matlockite-type bismuth oxybromide, two-dimensional crystal, 2-layer-thick film by r2SCAN+D3(BJ) => electron affinity 4.78 eV
lanthanum diantimonide (LaSb₂) in P4/nmm, no. 129, (100)-oriented surface, d_slab = 13.6 Å by N12 => calculated band gap 0.00 eV; vs experiment: bulk LaSb2 (Cmce): band gap 0 eV (a metal, no gap)